Computed values

According to r2SCAN+rVV10, orthorhombic TmCuS2 (Pnma) has a mass density of 6.26 g cm⁻³ and an E_compound − E_competing phases of -16 meV atom⁻¹.

At the r2SCAN+rVV10 level, monoclinic K2(SeH)Br (P2_1/m) shows a mass density of 2.73 g cm⁻³, an E_compound − E_competing phases of 9 meV atom⁻¹ and a cohesive energy Ec of 2.95 eV per atom.

According to DFT (r2SCAN), orthorhombic NbRhGe (Pnma) has a mass density of 9.66 g cm⁻³, an E_compound − E_competing phases of -109 meV atom⁻¹, a cohesive energy Ec of 5.92 eV per atom and a total DOS at the Fermi energy of 0.20 per eV per atom.

At the DFT (r2SCAN) level, orthorhombic ScNiGa (Pnma) shows a mass density of 6.18 g cm⁻³, an E_compound − E_competing phases of -27 meV atom⁻¹, a cohesive energy Ec of 4.52 eV per atom and a total DOS at the Fermi energy of 0.59 per eV per atom.

At the hybrid DFT (HSE06) level, monoclinic Zn7Ni8CrO16 (C2/m) shows a mass density of 6.75 g cm⁻³ and an E_compound − E_competing phases of 113 meV atom⁻¹.

At the DFT (LDA) level, orthorhombic ScNbP (Pnma) shows a mass density of 5.75 g cm⁻³, an E_compound − E_competing phases of -73 meV atom⁻¹ and a total DOS at the Fermi energy of 0.50 per eV per atom.

At the DFT (r2SCAN) level, orthorhombic Nb5Pd (Cmmm) shows a mass density of 9.07 g cm⁻³, an E_compound − E_competing phases of 35 meV atom⁻¹, a cohesive energy Ec of 6.14 eV per atom and a total DOS at the Fermi energy of 0.79 per eV per atom.

At the DFT (r2SCAN) level, tetragonal RuCuBe2 (P4/mmm) shows a mass density of 7.52 g cm⁻³, an E_compound − E_competing phases of 23 meV atom⁻¹, a cohesive energy Ec of 4.75 eV per atom and a total DOS at the Fermi energy of 0.29 per eV per atom.

According to r2SCAN+rVV10, monoclinic C6H4SBr2 (P2_1/c) has a mass density of 2.39 g cm⁻³, an E_compound − E_competing phases of 192 meV atom⁻¹ and a cohesive energy Ec of 4.69 eV per atom.

According to r2SCAN+rVV10, tetragonal AgIn3Sb2Te2 (P-4m2) has a mass density of 5.78 g cm⁻³, an E_compound − E_competing phases of 12 meV atom⁻¹ and a cohesive energy Ec of 2.95 eV per atom.

According to DFT (r2SCAN), tetragonal HfVSi (P4/nmm) has a mass density of 9.00 g cm⁻³, an E_compound − E_competing phases of -85 meV atom⁻¹, a cohesive energy Ec of 6.02 eV per atom and a total DOS at the Fermi energy of 0.39 per eV per atom.

According to DFT (r2SCAN), monoclinic Si2Se (P2/c) has a mass density of 3.26 g cm⁻³, an E_compound − E_competing phases of 117 meV atom⁻¹ and a cohesive energy Ec of 4.10 eV per atom.

At the hybrid DFT (HSE06) level, Ca16N8SF7 (P-1) shows a mass density of 2.95 g cm⁻³ and an E_compound − E_competing phases of 48 meV atom⁻¹.

According to DFT (r2SCAN), monoclinic Ag2CdGeTe2Se2 (C2) has a mass density of 5.79 g cm⁻³, an E_compound − E_competing phases of 22 meV atom⁻¹ and a cohesive energy Ec of 2.82 eV per atom.

According to DFT (r2SCAN), trigonal Zr16In8CN8 (P3m1) (no spin) has a mass density of 7.24 g cm⁻³, a cohesive energy Ec of 5.89 eV per atom and a total DOS at the Fermi energy of 0.373 per eV per atom.

At the DFT (r2SCAN) level, zircon-type ScPO4 (I41/amd) shows a mass density of 3.70 g cm⁻³, an E_compound − E_competing phases of -151 meV atom⁻¹ and a cohesive energy Ec of 6.28 eV per atom. Experimentally, it has a density of 3.71 g/cm³ (pretulite, calculated from X-ray cell).

At the DFT (r2SCAN) level, rhombohedral La6HfO12 (R-3) shows a mass density of 6.45 g cm⁻³, an E_compound − E_competing phases of 96 meV atom⁻¹, a cohesive energy Ec of 6.83 eV per atom and a total DOS at the Fermi energy of 0.47 per eV per atom.

At the DFT (r2SCAN) level, Hf2Pb (I4/mcm) shows a mass density of 13.57 g cm⁻³, an E_compound − E_competing phases of 91 meV atom⁻¹, a cohesive energy Ec of 5.21 eV per atom and a total DOS at the Fermi energy of 0.38 per eV per atom.

At the r2SCAN+U level, monoclinic CaBiMg28Cr2O32 (C2/m) shows a mass density of 4.03 g cm⁻³ and an E_compound − E_competing phases of 172 meV atom⁻¹.

At the DFT (r2SCAN) level, hexagonal BaPd3Cu2 (P6/mmm) shows a mass density of 8.90 g cm⁻³, an E_compound − E_competing phases of -2 meV atom⁻¹, a cohesive energy Ec of 4.07 eV per atom and a total DOS at the Fermi energy of 0.31 per eV per atom.

According to DFT (r2SCAN), orthorhombic LiCo2Ni5 (Fmm2) has a mass density of 8.20 g cm⁻³, an E_compound − E_competing phases of 32 meV atom⁻¹, a cohesive energy Ec of 4.27 eV per atom and a total DOS at the Fermi energy of 0.70 per eV per atom.

At the DFT (r2SCAN) level, triclinic RaCa7Nb8O24(O2)4 (P1) shows a mass density of 4.19 g cm⁻³, an E_compound − E_competing phases of 87 meV atom⁻¹ and a cohesive energy Ec of 6.14 eV per atom.

According to DFT (r2SCAN), Heusler Cu2MnSn has a mass density of 8.37 g cm⁻³, an E_compound − E_competing phases of 71 meV atom⁻¹, a cohesive energy Ec of 3.55 eV per atom and a total DOS at the Fermi energy of 0.25 per eV per atom.

According to DFT (r2SCAN), orthorhombic Sc3PbS (Cmcm) has a mass density of 5.72 g cm⁻³, an E_compound − E_competing phases of 17 meV atom⁻¹, a cohesive energy Ec of 4.72 eV per atom and a total DOS at the Fermi energy of 0.76 per eV per atom.

At the DFT (r2SCAN) level, orthorhombic Mg6GaGe2 (Immm) shows a mass density of 3.05 g cm⁻³, an E_compound − E_competing phases of 31 meV atom⁻¹, a cohesive energy Ec of 2.57 eV per atom and a total DOS at the Fermi energy of 0.26 per eV per atom.

At the DFT (r2SCAN) level, tetragonal Nb3B2 (P4/mbm) shows a mass density of 7.86 g cm⁻³, a cohesive energy Ec of 7.05 eV per atom and a total DOS at the Fermi energy of 0.268 per eV per atom. Measurements on it find a density of 8 g/cm³ (X-ray).

According to DFT (r2SCAN), cubic Pd3In (Pm-3m) has a mass density of 11.25 g cm⁻³, an E_compound − E_competing phases of 30 meV atom⁻¹, a cohesive energy Ec of 4.14 eV per atom and a total DOS at the Fermi energy of 0.75 per eV per atom.

According to DFT (r2SCAN), orthorhombic Rb3Y(BO3)2 (Pnnm) has a mass density of 4.10 g cm⁻³, an E_compound − E_competing phases of -12 meV atom⁻¹ and a cohesive energy Ec of 5.63 eV per atom.

At the hybrid DFT (HSE06) level, orthorhombic Nd3FeO6 (Cmc2_1) shows a mass density of 6.49 g cm⁻³ and an E_compound − E_competing phases of -3 meV atom⁻¹.

At the DFT (r2SCAN) level, hexagonal LaPt3Ga2 (P6/mmm) shows a mass density of 13.06 g cm⁻³, an E_compound − E_competing phases of -7 meV atom⁻¹, a cohesive energy Ec of 5.45 eV per atom and a total DOS at the Fermi energy of 0.31 per eV per atom.

At the DFT (r2SCAN) level, tetragonal Zr2O (P4_2/mnm) (no spin) shows a mass density of 6.85 g cm⁻³, a cohesive energy Ec of 6.67 eV per atom and a total DOS at the Fermi energy of 0.447 per eV per atom.

At the DFT (r2SCAN) level, orthorhombic TbPd3Au2 (Cmmm) shows a mass density of 13.92 g cm⁻³, an E_compound − E_competing phases of 5 meV atom⁻¹ and a total DOS at the Fermi energy of 0.29 per eV per atom.